With r²SCAN+rVV10, we obtain for Ca-doped monoclinic Hf0.5Zr0.5O2 (P21/c) with Ca on 3.12% of cation sites and charge-compensating vacancies on 1.56% of O sites (on a (111) polar-phase template at -1% epitaxial strain, in its own energetically favored orientation, one Zr16Hf15CaO63 quasirandom configuration) (remark: the monoclinic phase is strongly distorted) an effective coordination number of O of 3.2 and a mean bond length of O of 2.125 Å.
With optB88-vdW//rev-vdW-DF2, we obtain for the reaction AlH(iPr-amd)* → Al(iPr-amd)* + H* on Cu(111) (iPr-amd: N,N'-diisopropylacetamidinate) (remark: the same calculation in rev-vdW-DF2 missed its lab check) an activation barrier from the adsorbed reactant of 0.14 eV.
Calculations on Sb(SiMe3)3 adsorbed on hydroxylated α-Al2O3(0001), with 15.3 bridging OH per nm² (molecular adsorbate, areal density 0.73 nm⁻²) with HSE06-D3//r²SCAN+rVV10 (remark: not checked against measurements) yield an adsorption energy (negative if bound) of -1.34 eV.
With PW6B95-D3(BJ) on a saddle from the learned potential OrbMol-v2, we obtain for the gas-phase insertion Ru(CH3)Cp(CO)2 + SiH2 → Ru(SiH2CH3)Cp(CO)2 (remark: not checked against measurements; DFT didn't confirm this saddle) a transition-state electronic energy relative to the separated reactants (singlet path) of 22.7 kJ/mol.
Calculations on the reaction Hf(OiPr)4 → C12H27HfO4* + H* (by C-H scission; Hf(OiPr)4 = tetraisopropoxohafnium) at a full inhibitor layer of butanethiol (bound by BuSH → C4H9* + S* + ½ H2; 2.7 per nm²), less one molecule per cell, on clean (110) facet of W (lateral cell area: 1.48 nm²) with optB88-vdW//r²SCAN+rVV10 (remark: not checked against measurements; no path to this product was searched; the inhibitors move aside, over an unknown barrier) yield a reaction energy (from the separated reactants to the adsorbed products) of -2.22 eV.
Calculations on interstitial N in AlOs [Pm-3m] (p(NH3) = p(H2) = 1 bar, assuming no compound formation) with RPBE on rescaled r²SCAN geometries (remark: not checked against measurements) yield a log10 of the solubility in N atoms per host atom (100 °C) of -26.6, a log10 of the solubility in N atoms per host atom (400 °C) of -14.2 and a log10 of the solubility in N atoms per host atom (800 °C) of -8.2.
Calculations on the reaction N-H* + RuCp2 → N-Ru(C5H5)* + CpH (RuCp2 = bis(cyclopentadienyl)ruthenium) on a-Si3N4 slab terminated by NH2 (4.3 nm⁻²) and NH (4.3 nm⁻²) (1.16 nm² surface unit cell, gas-phase pressure of 10 Pa) with transition-state theory on HSE06-D3(BJ)//r²SCAN+rVV10 (remark: r2SCAN+rVV10 missed its lab check on sticking probabilities; its edge-sharing tetrahedra may be unusually reactive; one patch of a glass that a learned potential made; the slab has a lower form) yield a Arrhenius activation energy of the reaction from the adsorbed state (250 °C) of 2.61 eV, a log10 of the rate constant of the reaction from the adsorbed state in s⁻¹ (250 °C) of -13.2, a log10 of the reverse rate constant in s⁻¹ (250 °C) of 7.3 and a log10 of the reaction probability per collision (250 °C) of -22.2.
Calculations on an ordered monolayer of the carboxylic acid C12H24O3 (R-COOH → RCOO* + H*, R = 11-hydroxyundecyl, H* on a surface anion) on pristine m-HfO2(-111) (coverage 2.29 molecules nm⁻², 1 per surface cell) with optB88-vdW on rev-vdW-DF2 geometries (remark: this kind of calculation missed its lab check; such changes were mostly too negative) yield a change in work function on coating (the step in the vacuum level, with no band bending) of -2.05 eV.
With r²SCAN+rVV10, we obtain for tetragonal (P42/nmc) HfO2:Co with Co at a cation-site fraction of 9.38% and compensating V_O at an O-site fraction of 4.69% (zero stress, one Hf29Co3O61 special quasirandom structure (SQS)) (remark: not checked against measurements; the tetragonal cell is distorted, and is tetragonal only on average) a mean optical permittivity of 4.72.
With r2SCAN meta-GGA, we obtain for an O atom (bonded to 1 In and 2 Ga; 3.42 Å from the defect) at an O vacancy holding two H (charge +2; as one H on metal and a hydroxyl; the missing O was bonded to 1 In and 2 Ga; nearest metals Ga at 1.7 Å, Ga at 2.2 Å, In at 2.4 Å, In at 3.2 Å and Ga at 3.4 Å) in indium gallium oxide (amorphous, 3 In per 1 Ga) (remark: not checked against measurements; a learned potential made the glass; includes a lasting rearrangement of the glass; without the cell's charged background, about 0.2 eV higher per unit of positive charge; with the core hole its sign may differ) an initial-state O 1s binding-energy shift (relative to its element's mean in the defect-free film) of -0.10 eV and an initial-state O 1s binding-energy shift (relative to the same atom without the defect) of 0.19 eV.
Calculations on N on Te's site at the intrinsic stacking fault on (111) in CdTe [F-43m] (charge -1) with r2SCAN meta-GGA (remark: not checked against measurements) yield a segregation energy (on the site nearest the fault plane, negative if bound, from the side of the polar fault on which the guest's energy is lower) of 0.031 eV and a segregation energy (on the lowest site near the fault, negative if bound, from the side of the polar fault on which the guest's energy is lower) of 0.015 eV.
Calculations on electron-impact ion-pair formation from gas-phase As2H4 giving AsH2AsH⁺ and H⁻ (parent molecule: diarsane) with PBE0-D3(BJ)//ωB97X-D3(BJ) (remark: not checked against measurements) yield a thermochemical threshold energy at 0 K of 10.56 eV.
Calculations on the gas-phase reaction Al(acac)I2 → AlI2 + acac (acac: acetylacetonate) with ωB97M(2)//PBE0-D3(BJ) (remark: not checked against measurements) yield a reaction enthalpy at 298 K of 565.6 kJ/mol.
With rev-vdW-DF2, we obtain for SiHF2* dissociation to SiF2* + H* at the (0001) surface of ruthenium (remark: not checked against measurements) a reaction energy (each species adsorbed separately) of -0.07 eV.
With HSE06 hybrid DFT, we obtain for Zr on W's site beside a vacancy of S in free-standing monolayer 2H-WS2 (remark: a lower bound, as the guest's own compounds aren't counted; not checked against measurements) a formation energy when neutral (W-rich, with Zr from hcp Zr) of 1.02 eV and a formation energy when neutral (S-rich, with Zr from hcp Zr) of -0.35 eV.
Calculations on the reaction Al(CH3)* → Al* + CH3* on Al-terminated θ-CuAl2(001) with harmonic transition-state theory on r²SCAN+rVV10//rev-vdW-DF2 (remark: the same calculation in rev-vdW-DF2 missed its lab check on barriers) yield a log10 of the forward rate constant in s⁻¹ (200 °C) of 7.2, a log10 of the forward rate constant in s⁻¹ (300 °C) of 8.0, a log10 of the forward rate constant in s⁻¹ (400 °C) of 8.5 and a log10 of the backward rate constant in s⁻¹ (300 °C, per site at unit coverages) of 8.1.
Calculations on a shorted metal-ferroelectric-metal structure of Pca2_1 Hf0.5Zr0.5O2(001) with W(110) as top and bottom electrodes (8 cation planes thick, ordered alloy, bcc W strained to fit the film, abrupt single-domain model, polarization counted from cubic fluorite, with Ti in place of all the outermost cations at its top interface, polarized away from the top interface) with PBEsol on r²SCAN+rVV10 geometries (remark: the same calculation in HSE06 missed its lab check) yield an electron barrier (interface that the polarization points away from) of 1.55 eV, an electron barrier (interface that the polarization points toward) of 1.67 eV, a hole barrier (interface that the polarization points away from) of 2.53 eV and a hole barrier (interface that the polarization points toward) of 2.41 eV.
With r²SCAN+rVV10, we obtain for an O atom (bonded to H and O, and to Si of the surface) of intact adsorbed H2O2 on Si(100)-p(2×2) (clean, buckled dimers) (adsorption density 0.85 nm⁻²) (remark: at best metastable, as a reacted form is lower) a bond length O-H of 0.99 Å, a bond length O-O of 1.46 Å, a bond length O-Si (to the surface) of 1.92 Å and a height above the adsorbate-free surface's top heavy atom of 1.2 Å.
Calculations on the reaction Mo(acac)3* + O* → Mo(acac)2* + CH3C(O)2CHC(CH3)O* on Mo(110) (acac: acetylacetonate) with harmonic transition-state theory on rev-vdW-DF2 (remark: this method missed its lab check on barriers; a much lower path may exist; only an estimate, as no saddle converged) yield a log10 of the forward rate constant in s⁻¹ (200 °C, per site at unit coverages) of -8.2, a log10 of the forward rate constant in s⁻¹ (300 °C, per site at unit coverages) of -4.4, a log10 of the forward rate constant in s⁻¹ (400 °C, per site at unit coverages) of -1.7 and a log10 of the backward rate constant in s⁻¹ (300 °C, per site at unit coverages) of -2.1.
With ωB97M-V//r²SCAN+rVV10, we obtain for the ligand transfer F* + TiCl4 → Cl* + TiFCl3, which hands Cl to a top Hf atom (originally bonded to 6 F) on HfF4 surface with (100) orientation (lateral cell area of 1.52 nm²) (remark: r2SCAN+rVV10 missed its lab check on barriers; a higher saddle may lie on the way; a lower path may exist; the saddle may be that of another motion) an activation barrier (from the adsorbed state) of 0.40 eV, a transition-state energy (relative to the separated reactants) of -0.63 eV, a reverse barrier (from the adsorbed products) of 0.08 eV and an overall barrier (largest rise from any state to a later one, desorption included) of 1.01 eV.
Calculations on an O atom (neighbours Ga at 1.85 Å (which has 4 O), Ga at 1.90 Å (4 O), In at 2.20 Å (4 O); 2.97 Å from the defect) at an O vacancy (charge +1; the missing O was bonded to 1 In and 3 Zn; nearest metals Zn at 1.9 Å, Zn at 2.0 Å, In at 2.2 Å, Zn at 2.4 Å and Ga at 3.4 Å) in amorphous InGaZnO4 with LAK on r²SCAN geometries (remark: not checked against measurements; a learned potential made the glass; it may ionize in a larger cell; this form is never the stable one in HSE06) yield an isotropic ¹⁷O hyperfine coupling of -110 MHz, a principal ¹⁷O hyperfine value (smallest in size) of -100 MHz, a principal ¹⁷O hyperfine value (middle in size) of -100 MHz and a principal ¹⁷O hyperfine value (largest in size) of -130 MHz.
With r²SCAN with HSE06 band edges, we obtain for S substituting for As in cubic boron arsenide (remark: this method missed its lab check on levels) a zero phonon line (hole capture at charge 0) of 1.62 eV, a relaxation energy (hole capture at charge 0) of 0.49 eV, a mean phonon energy (hole capture at charge 0) of 46 meV, a lower bound on the Huang Rhys factor (hole capture at charge 0) of 10.7, a classical barrier to nonradiative capture (hole capture at charge 0) of 0.65 eV and an emission width at 300 K (hole capture at charge 0) of 0.42 eV.
With LAK on r²SCAN geometries, we obtain for an O atom (bonded to 2 In, 1 Ga and 1 Zn; 2.85 Å from the defect) at interstitial H (charge -1; as a hydroxyl; nearest metals Zn at 2.4 Å, In at 2.6 Å, In at 2.6 Å, In at 3.0 Å and In at 3.0 Å) in amorphous In-Ga-Zn oxide (In:Ga:Zn = 4:2:3) (remark: such values missed their lab check; a learned potential made the glass; it may ionize in a larger cell; metals trap two of the electrons, and in HSE06 such forms are almost never as stable as charge +1; includes a lasting rearrangement of the glass; the sign means little, as η is near 1) a quadrupole coupling C_Q of ¹⁷O of -3.15 MHz.
Calculations on the gas-phase dissociative ionization e⁻ + Hf(MeCp)(NMe2)3 → Hf(MeCp)(NMe2)2⁺ + NMe2 + 2 e⁻ with PBE0-D3(BJ)//ωB97X-D3(BJ) (remark: not checked against measurements) yield a thermochemical threshold energy at 0 K of 8.89 eV.